ScHf₃C₂S₂(11-20) surface (P3m1) (8.4 Å film) was studied in r2SCAN+D3(BJ)-ATM+SOC (remark: doubtful: it includes the strain energy of another functional's geometry), where its specific surface energy equals 2.6 J/m2.

A (10-11) thin film of aluminum (about 11 Å thick, with Co for the outermost Al) was studied in optB86b-vdW, where its calculated band gap equals 0.0 eV.

Within r2SCAN+rVV10, ordered PtS₀.₅Se₁.₅ (P3m1) is found to have a density of states within about 0.4 eV of the Fermi energy of 0.153 states/eV per atom.

InGeTe (R-3m) was studied in rVV10, where its compression modulus equals 29 GPa.

Within DFT-HSE06, a neutral Te vacancy (site 5 of 5) in La4SbTe7 (P-4m2) (24-atom cell, from the pure elements) (remark: doubtful: it includes the strain energy of another functional's geometry) is found to have an E_f of 3.6 eV.

Ru₃Pt (P6₃/mmc) was studied in SCAN+rVV10, where its density of states within about 0.4 eV of the Fermi energy equals 1.029 states/eV per atom.

Within BLYP, a neutral vacant Sc site (VSc) in Sc₆InN₇ (R-3) (28-atom cell, from the pure elements) (remark: doubtful: it includes the strain energy of another functional's geometry) is found to have an E_f of 8.6 eV.

An Al-on-Si substitution (AlSi) (next to 3 Co, 5 Hf and 1 Si) in Hf₃CoSi₃ (C2/m) (1 in 18) was studied in DFT-r2SCAN, where its unit-cell parameter a equals 9.809 Å, its b lattice parameter equals 3.821 Å, its c-axis lattice parameter equals 12.67 Å, its average bond length at the dopant site (9 nearest neighbors) equals 2.605 Å and its relative variation of the volume per atom equals 0.571 %.

Within DFT-r2SCAN, a neutral vacant Ag site (VAg) in AgGaAl₅ (P4/mmm) (28-atom cell, from the pure elements) is found to have an E_f of 1.0 eV.

A S-on-Si substitution (SSi) in InSiTe₃ (P-31m) (1 in 6) was studied in r2SCAN+D3(BJ), where its calculated widest DOS gap near the Fermi level EF equals 0.273 eV and its calculated HOMO-LUMO gap equals 0.273 eV.

Within PBEsol+DMFT, an Y-on-Zr substitution (YZr) (next to 12 Cr, 3 Ta and 1 Zr) in Zr₃TaCr₈ (Cm) (1 in 9) is found to have a largest long-lived d-shell local moment in the paramagnetic state of 0.215 Bohr magnetons and a max. d-shell μ_inst of 2.082 Bohr magnetons.

Within DFT-r2SCAN, a neutral vacant Ni site (VNi) (site 4 of 5) in FeNi₁₄Si (P4/mmm) (32-atom cell) is found to have an average outward movement of the atoms coordinating the defect site of -0.036 Å and a largest displacement of a host atom of 0.061 Å.

A neutral vacant Pt site (VPt) (12-fold site) in ScPt₅P (P4/mmm) (28-atom cell, from the pure elements) was studied in DFT (LDA) (remark: doubtful: it includes the strain energy of another functional's geometry), where its E_f equals 2.0 eV.

Ba₂Cu₃Se₂O₂(100) surface (I4/mmm) (6.0 Å film) was studied in vdW-DF2 (remark: doubtful: it includes the strain energy of another functional's geometry), where its specific surface energy equals 0.6 J/m2.

The (100) surface of Ni5Ga2Sb (I4/mmm) (5.6 Å film) was studied in DFT-HSE06 (remark: doubtful: it includes the strain energy of another functional's geometry), where its specific surface energy equals 1.5 J/m2.

Within rev-vdW-DF2, a Cl-on-Se substitution (ClSe) (site 4 of 7) in ordered HfSe₁.₇₅Te₀.₂₅ (P3m1) (1 in 21) is found to have a density of states within about 0.4 eV of the Fermi energy of 0.256 states/eV per atom.

Within DFT-r2SCAN, CaIrPtSi₂(100) surface (P4/nmm) (8.2 Å film) is found to have a density of states within about 0.2 eV of the Fermi energy of 0.489 states/eV per atom.

A sheet of MnSnSe4 (C2/m) (1 layer) was studied in DFT-HSE06 (remark: doubtful), where its EA equals 5.4 eV.

Ti4TaV3N4 (I4mm) was studied in SevenNet-0 (machine-learned potential), where its modulus of rigidity (Hill average) equals 83.91 GPa, its VRH Young's modulus equals 219.3 GPa, its frequency of the highest optical mode at Γ in the computed cell equals 606.0 cm^-1, its Poisson's ratio (Hill) equals 0.307, its polycrystalline longitudinal sound velocity equals 6.586 km/s and its speed of sound (shear waves, polycrystal) equals 3.479 km/s.

Within DFT-HSE06, the (110) surface of Sr2PdAg (Fm-3m) (5.3 Å film) (remark: doubtful) is found to have a work function Φ of 2.3 eV.

La₂CoPtGe₄(110) surface (Amm2) (6.1 Å film) was studied in DFT-HSE06, where its calculated band gap equals 0.0 eV.

BaPtAl₂ (Cmcm) was studied in r2SCAN+SOC, where its density of states within about 0.2 eV of the Fermi energy equals 0.513 states/eV per atom.

Within MACE-MPA-0 (machine-learned potential), MgLa₂IrO₆(010) surface (P2₁/c) (11.2 Å film) is found to have a specific surface energy of 1.1 J/m2.

Within DFT-r2SCAN, Cu₃AuIn₅Sn₃ (Cm) is found to have a density of states within about 0.4 eV of the Fermi energy of 0.321 states/eV per atom and a formation energy referenced to the I-42m phases of Au₄In₅Sn₃ and Cu₄In₅Sn₃ of 4.345 meV per atom.

CuSn₂(001) surface (Pnma) (11.7 Å film) was studied in DFT-r2SCAN, where its specific surface energy equals 0.4 J/m2.

A neutral vacant Cu site (VCu) (next to 10 Cu and 2 Ni) in Ni₂Cu₇ (P-31m) (27-atom cell) was studied in DFT-PBEsol, where its density of states within about 0.4 eV of the Fermi energy equals 0.617 states/eV per atom.

Within DFT-PBEsol, MgLaPd2 (R-3m) is found to have a V/N of 21 Å^3/atom.

Within DFT-r2SCAN, PtPd₄Cu₄(100) surface (I4/mmm) (8.0 Å film) is found to have a specific surface energy of 1.7 J/m2.

Within DFT-r2SCAN, a neutral vacant Sb site (VSb) (site 1 of 4) in Ga₅Al₂Sb₇ (P1) (28-atom cell, from the pure elements) (remark: doubtful: it includes the strain energy of another functional's geometry) is found to have an E_f of 3.6 eV.

A neutral vacant Sb site (VSb) in Li₂PdSb (F-43m) (32-atom cell, from the pure elements) was studied in DFT-r2SCAN, where its E_f equals 2.5 eV.

Within DFT-PBEsol, Hf₂Nb₂C₃(001) surface (C2/m) (16.0 Å film) is found to have a density of states within about 0.2 eV of the Fermi energy of 0.499 states/eV per atom.

CoPdNi (C2/m) was studied in DFT-PBEsol, where its compression modulus equals 217 GPa.